Calculated properties

compound; space group; case; theory; remark; result
ordered Si0.5Ge0.375Sn0.125; Cm, No. 8; biaxial ε∥ = -2%, (001) plane; DFT-PBEsol; -; "lattice parameter a 14.03 Å; lattice parameter b 3.924 Å; c-axis length 6.613 Å; theoretical density 4.114 g/cm³; mean distance to the closest neighbouring atom 2.385 Å; minimum first-shell distance around Ge 2.346 Å"
CsH6RuY; F-43m, No. 216; -; N12; doubtful; me* 2.06 mₑ
Cs3Hg2Rb3Te3Zn; Imm2, No. 44; -; DFT-r2SCAN; -; "theoretical density 4.855 g/cm³; mean distance to the closest neighbouring atom 3.816 Å; lattice parameter a 6.236 Å; lattice parameter b 18.71 Å; c-axis length 8.821 Å; mean Hg–neighbor distance (8 nearest neighbors) 3.820 Å"
AlBCr2; P6_3/mmc, No. 194; -; DFT-r2SCAN; -; "lattice parameter a 2.869 Å; c-axis length 12.61 Å; theoretical density 5.237 g/cm³; mean distance to the closest neighbouring atom 2.156 Å"